Simulation summary

When the Te_Se defect in cubic NiAsSe (space group P213, no. 198) (1 in every 8 substituted) is calculated with DFT (r2SCAN) (remark: doubtful: it includes the strain energy of another functional's geometry), the substitutional energy is 0.5 eV.